Pt-Cu-Al compound Pt3Cu3Al2 (Pmmm) by r2SCAN meta-GGA => electrons per atom (filled shells, Pt 5d) 9.1, band centre from the Fermi level (filled shells, Pt 5d) -4.07 eV, electrons per atom (filled shells, Cu 3d) 9.7, band centre from the Fermi level (filled shells, Cu 3d) -3.23 eV, electrons per atom (filled shells, Al 3p) 2.3, band centre from the Fermi level (filled shells, Al 3p) -5.01 eV
KGe3AsP2 (Pmc21) by r²SCAN+rVV10 => electrons per atom (filled shells, K 3p) 6.0, band centre from the valence band top (filled shells, K 3p) -14.32 eV, electrons per atom (filled shells, Ge 4s) 1.4, band centre from the valence band top (filled shells, Ge 4s) -8.34 eV, electrons per atom (filled shells, Ge 4p) 2.5, electrons per atom (filled shells, As 4s) 1.7
cerium phosphide CeP (Fm-3m) by r²SCAN+rVV10 => electrons per atom (filled shells, Ce 5d) 2.0, electrons per atom (filled shells, Ce 4f) 1.1, band centre from the Fermi level (filled shells, Ce 4f) -0.35 eV, electrons per atom (filled shells, P 3p) 3.8, band centre from the Fermi level (filled shells, P 3p) -2.21 eV
Rb2HgGeO4 (I-4) by r2SCAN meta-GGA => electrons per atom (filled shells, Ge 4p) 1.0, band centre from the valence band top (filled shells, Ge 4p) -3.27 eV, electrons per atom (filled shells, O 2p) 5.2, band centre from the valence band top (filled shells, O 2p) -1.80 eV
Nd-Rh-In compound NdRhIn (P-62m) by r2SCAN meta-GGA => electrons per atom (filled shells, In 5p) 2.0, band centre from the Fermi level (filled shells, In 5p) -2.39 eV
BaScF5 (Immm) by r2SCAN meta-GGA => electrons per atom (filled shells, Ba 5p) 5.9, band centre from the valence band top (filled shells, Ba 5p) -8.25 eV, electrons per atom (filled shells, Sc 3d) 1.0, band centre from the valence band top (filled shells, Sc 3d) -1.75 eV, electrons per atom (filled shells, F 2p) 5.7, band centre from the valence band top (filled shells, F 2p) -1.06 eV
SrPd5As3 (Cmcm) by r2SCAN meta-GGA => electrons per atom (filled shells, Pd 4d) 9.2, band centre from the Fermi level (filled shells, Pd 4d) -3.38 eV, electrons per atom (filled shells, As 4s) 1.7, band centre from the Fermi level (filled shells, As 4s) -11.86 eV, electrons per atom (filled shells, As 4p) 3.7, band centre from the Fermi level (filled shells, As 4p) -4.20 eV
hafnium telluride HfTe2 (R-3m) by r²SCAN+rVV10 => electrons per atom (filled shells, Hf 5d) 2.8, electrons per atom (filled shells, Te 5s) 1.8, band centre from the Fermi level (filled shells, Te 5s) -11.25 eV, electrons per atom (filled shells, Te 5p) 4.4, band centre from the Fermi level (filled shells, Te 5p) -2.82 eV
Sr-Ag-Au-Zn compound Sr2Ag3AuZn4 (P-4m2) by r2SCAN meta-GGA => electrons per atom (filled shells, Ag 4d) 9.9, band centre from the Fermi level (filled shells, Ag 4d) -5.19 eV, electrons per atom (filled shells, Au 5d) 9.8, band centre from the Fermi level (filled shells, Au 5d) -4.75 eV, electrons per atom (filled shells, Zn 3d) 10, band centre from the Fermi level (filled shells, Zn 3d) -7.51 eV
cesium vanadium selenide CsV5Se8 (C2/m) by r2SCAN meta-GGA => electrons per atom (filled shells, Cs 5p) 6.0, band centre from the Fermi level (filled shells, Cs 5p) -9.02 eV, electrons per atom (filled shells, V 3d) 3.7, band centre from the Fermi level (filled shells, V 3d) -2.05 eV, electrons per atom (filled shells, Se 4p) 4.7, band centre from the Fermi level (filled shells, Se 4p) -3.33 eV
Hf2MnCoIr2Al2 (P-4m2) by r2SCAN meta-GGA => electrons per atom (filled shells, Ir 5d) 8.0, band centre from the Fermi level (filled shells, Ir 5d) -3.49 eV, electrons per atom (filled shells, Al 3p) 2.5, band centre from the Fermi level (filled shells, Al 3p) -3.71 eV
CdB5O7F3 (Cmc21) by r2SCAN meta-GGA => electrons per atom (filled shells, Cd 4d) 10, band centre from the valence band top (filled shells, Cd 4d) -5.84 eV, electrons per atom (filled shells, B 2p) 1.0, band centre from the valence band top (filled shells, B 2p) -5.21 eV, electrons per atom (filled shells, O 2p) 4.9, band centre from the valence band top (filled shells, O 2p) -3.05 eV